Calculated properties

clean α-Al2O3(0001) surface, surface Al atom (bonded to 3 O, and to F of the adsorbate; 0.4 Å above the adsorbate-free surface's top heavy atom; one of 2 alike) beside reacted NF3 (split into NO (with O from the slab, with no bond to the surface) and 3 × F (on Al)), surface coverage 0.73 nm⁻² by r2SCAN+rVV10 (remark: other products may be lower) -> shortest bond length Al-O 1.74 Å, longest bond length Al-O 1.79 Å, bond length Al-F (to the adsorbate) 1.70 Å